CoMg₈ (P6̄2m, No. 189)
functional: DFT (PBEsol)
ΔEf: 0.08 eV atom⁻¹

8H-SiC (P63mc), Pb substituting for Si (site 2 of 4), 12.5% Pb
functional: DFT (PBEsol)
calculated E_LUMO − E_HOMO: 0.000 eV

TaIr₂Ga (I4/mmm, No. 139)
functional: r2SCAN meta-GGA
ΔEf: -0.66 eV atom⁻¹

CaZnSi (P63/mmc), neutral Si vacancy, 24-atom cell
functional: DFT-LDA
density of states within about 0.4 eV of the Fermi energy: 0.347 states/eV per atom

TiRhCo₄ (F4̄3m, No. 216)
functional: r2SCAN+rVV10
remark: doubtful
density of states within about 0.4 eV of the Fermi energy: 0.965 states/eV per atom
spin polarization around the Fermi energy: -56.16 %
maximum spin magnetic moment on a single atom: 1.874 μ_B

Sc₅ZrSb₆ (010) surface (C2/m, No. 12), 18.4 Å slab
functional: DFT (PBEsol)
calculated bandgap: 0.00 eV

Au₂SnBi (112̄0) surface (P6̄m2, No. 187), 4.5 Å slab
functional: HISS
density of states within about 0.2 eV of the Fermi energy: 0.312 states/eV per atom

Sr₂AlO₄ (100) surface (I4/mmm, No. 139), 9.4 Å slab
functional: HSE06 hybrid DFT
workfunction: 5.48 eV

Ag₄Cu₃ (001) surface (C2/m, No. 12), 22.6 Å slab
functional: HSE06 hybrid DFT
calculated bandgap: 0.00 eV

K₂Sn₃Te₅ (100) surface (C2/m, No. 12), 13.6 Å slab
functional: r2SCAN+SOC
E_vac − E_VBM: 3.84 eV

Hf4Rh3Zn (I4/mmm)
functional: SevenNet-l3i5 (machine-learned potential)
remark: without LO-TO splitting
highest phonon wavenumber at q = 0 (without LO–TO splitting): 156 cm^-1

NiAgCu₂Al₆ (010) surface (Cm, No. 8), 8.2 Å slab
functional: r2SCAN meta-GGA
workfunction: 4.68 eV